{"formula": "C14H16O4Se", "sg": "#15", "xc": "r2SCAN+rVV10", "mean Bader charge (C) [e]": 0.21, "mean Bader charge (H) [e]": 0.03, "mean Bader charge (O) [e]": -1.18, "mean Bader charge (Se) [e]": 1.23}
{"formula": "La-Mg-Zn compound LaMgZn5", "sg": "#62", "xc": "r2SCAN meta-GGA", "mean Bader charge (La) [e]": 1.32, "mean Bader charge (Mg) [e]": 1.50, "mean Bader charge (Zn) [e]": -0.56}